Crystal & Symmetry & Case & Theory & Result \\
\hline
rhombohedral In$_3$Ga$_3$AlP$_7$ & R3m & Zn-on-In substitution (site 3 of 3), substitution level 1/9 & DFT-r2SCAN & substitution energy 0.54 eV \\
triclinic Be$_{13}$AsTe$_{12}$ & P$\bar{1}$ & middle dopant pair & PET-OMat-S+D3(BJ) (machine-learned potential) & pair interaction energy (negative = attractive) 0.351 eV \\
trigonal ZnS & P3m1 & Bi-on-S substitution (site 7 of 8), substitution level 1/24 & HLE16 & highest spin moment of any atom 0.382 μ_B \\
δ′-NbN & - & W-on-Nb substitution, substitution level 1/18 & r2SCAN+rVV10 & substitution energy 2.16 eV \\
trigonal Na$_3$MoCl$_6$ & P$\bar{3}$1c & Cr-on-Mo substitution, substitution level 1/4 & DFT-r2SCAN & M$_{tot}$ per cell 12 μ_B; highest spin moment of any atom 2.838 μ_B \\
ZnTeMoO6 & P21212 & sheet, 2 layers & TM & E$_{vac}$ − E$_{VBM}$ 7.80 eV \\
monoclinic BaIn$_2$O$_4$ & P2$_1$/m & - & GW (G0W0 from HSE06) & median of the energy distribution of optical transitions 10.32 eV \\
orthorhombic Ga$_5$NAs$_4$(1 0 0) slab & Imm2 & film 7.7 angstroms in thickness & HISS & calculated energy gap 2.34 eV \\